DFT results

## ZrSrO3 (space group P4/mbm, no. 127)
r²SCAN results
theoretical direct band gap: 4.03 eV

## RbCoOSe (space group P21)
r²SCAN+rVV10 results
theoretical direct band gap: 0.92 eV

## MnEuPO (space group Pmc2_1, no. 26)
HSE results
theoretical direct band gap: 0.36 eV

## HfZr2Ni4Bi2Sb2 (space group I-42m)
HSE results
theoretical direct band gap: 1.24 eV
theoretical E_g (with SOC): 0.68 eV
theoretical SOC-corrected minimum direct gap: 1.07 eV

## AgGa3B4O12 (space group R32, no. 155)
HSE results
theoretical direct band gap: 0.22 eV

## PbCsSeF (space group R-3m, no. 166)
HSE results
theoretical direct band gap: 2.57 eV
theoretical E_g (with SOC): 1.54 eV
theoretical SOC-corrected minimum direct gap: 1.72 eV

## C4H5CdN3O6 (space group P2_1/c, no. 14)
HSE results
theoretical direct band gap: 5.25 eV
theoretical E_g (with SOC): 5.25 eV

## C6H16ClN (space group P31c, no. 159)
HSE results
theoretical direct band gap: 7.35 eV
theoretical E_g (with SOC): 7.11 eV